First-principles data

DFT-PBE predicts that the (0001) surface of ilmenite-type LiTaO3 (R-3) (14.5 Å film) has a conduction band minimum below the vacuum level of 2.20 eV.
DFT (r2SCAN) predicts that zinc-blende AlP(1 1 0) (3.9 Å film) has a conduction band minimum below the vacuum level of 3.70 eV.
DFT-PBEsol predicts that ordered HgS0.5Se0.5(11-20) (#156) (6.4 Å film) has a conduction band minimum below the vacuum level of 4.45 eV.
PBE+D3(BJ) gives a 2D form of rhombohedral Bi2Te3 (1 layer) a conduction band minimum below the vacuum level of 4.32 eV. Experiment gives Bi2Te3 (R-3m) an electron affinity of 5.2 eV.
RPBE gives A-type Y2O3(11-20) (#164) (7.3 Å film) a conduction band minimum below the vacuum level of 0.95 eV. As measured, Y2O3 (Ia-3) has an electron affinity of 1.84 eV.
DFT-PBE predicts that a sheet of Cd2Br3Cl has a conduction band minimum below the vacuum level of 4.20 eV.
PBE+D3(BJ) gives a 2D form of ordered Sb2Se1.5Te1.5 (#6) (2 layers) (remark: doubtful: the k-points may have missed a band edge, or a crossing of bands) a conduction band minimum below the vacuum level of 4.01 eV.
DFT-PBEsol predicts that the (11-20) surface of BiSb (R3m) (13.3 Å film) has a conduction band minimum below the vacuum level of 4.25 eV.
DFT (r2SCAN) gives ordered In0.5Al0.5N(11-20) (#160) (9.9 Å film) a conduction band minimum below the vacuum level of 4.08 eV.
DFT (LDA) predicts that ordered Cd0.5Zn0.5O(11-20) (#156) (8.4 Å film) has a conduction band minimum below the vacuum level of 5.40 eV.
DFT-PBE gives vacancy-ordered double perovskite Rb2TiCl6(1 1 1) (5.9 Å film) a conduction band minimum below the vacuum level of 4.47 eV.
DFT (LDA) predicts that CaPbS2(11-20) (#166) (6.1 Å film) has a conduction band minimum below the vacuum level of 3.88 eV.
DFT (LDA) gives the (0 0 1) facet of paratellurite (TeO2) (9.3 Å film) a conduction band minimum below the vacuum level of 3.18 eV.
HSE06@PBE predicts that Ge3STe2(0 1 0) (#8) (4.0 Å film) has a conduction band minimum below the vacuum level of 3.74 eV.
revPBE+D3 predicts that zinc-blende CdTe(1 1 0) (9.2 Å film) has a conduction band minimum below the vacuum level of 3.54 eV. In experiments on CdTe (F-43m), the electron affinity is 4.28 eV (p-type).
DFT (r2SCAN) predicts that HfSiC2(11-20) (#156) (6.7 Å film) has a conduction band minimum below the vacuum level of 2.42 eV.
r2SCAN+D3(BJ) gives a 2D form of CdI2-type MgBr2 (#164) (1 layer) a conduction band minimum below the vacuum level of 1.97 eV.
PBE+D3(BJ) gives a 2D form of Janus SnSSe (#156) (4 layers) (remark: doubtful) a conduction band minimum below the vacuum level of 5.89 eV.
DFT (r2SCAN) predicts that ordered AlAs0.75Sb0.25(0 1 0) (#8) (10.3 Å film) has a conduction band minimum below the vacuum level of 4.41 eV.
PBE+D3(BJ) gives a 2D form of Janus PtSSe (#156) (2 layers) (remark: doubtful) a conduction band minimum below the vacuum level of 5.32 eV.
DFT-PBE gives the (110) surface of rock-salt BaS (Fm-3m) (13.7 Å film) a conduction band minimum below the vacuum level of 1.92 eV. In experiments on BaS (cubic, Fm-3m), the electron affinity is 0.84 eV (800 K).
rVV10 gives a sheet of V2MoO8 (Cm) (2 layers) (remark: doubtful) a conduction band minimum below the vacuum level of 7.86 eV.
DFT-PBE gives a sheet of PbSe a conduction band minimum below the vacuum level of 3.05 eV.
PBE+D3(BJ) predicts that a 2D form of Sb2S3 (#12) (2 layers) has a conduction band minimum below the vacuum level of 4.79 eV.